Computed values

[r2SCAN with semicore states] InGaZnO4 quenched into the amorphous state at 270 K ps⁻¹, O atom (bonded to 2 In and 1 Ga at 2.01 to 2.23 Å), defect-free, melt-quenched sample 6 (remark: such values missed their lab check; a learned potential made the glass): ¹⁷O NMR quadrupolar coupling parameter C_Q = 1.53 MHz